First-principles data

Within PBEsol ΔSCF on r²SCAN+rVV10 geometries, a surface Co atom (bonded to 9 Co, and to Si of the adsorbate; 0.1 Å below the adsorbate-free surface's top heavy atom) beside reacted SiCl4 (split into Cl2Si (on Co) and 2 × Cl (on Co)) on bare (0001)-oriented cobalt surface (surface concentration Γ = 1.19 nm⁻²) (remark: its lab check passed, but had no case like this; other products may be lower; about the mean of a spin-split line) is found to have a XPS chemical shift of Co 2p3/2 from the substrate component of 0.00 eV.